Calculated properties

At the HSE06 level, a complex of the H interstitial and Al on the Hf site (H_{i}–Al_{Hf}) in o-HfO2 (space group Pca2_1) (lowest-energy structure taken separately for each charge) (remark: not checked against measurements) shows a P_min (q = -2, EF at VBM), lowest principal value of the elastic dipole tensor Pij (P > 0 for expansion) of -4.1 eV, an intermediate principal double-force moment of the defect (elastic dipole, positive = expansive), charge -2, Fermi level at the top of the valence band of -0.5 eV and a maximum principal elastic dipole, charge -2, EF − E_VBM = 0 (positive for expansion) of 11.8 eV.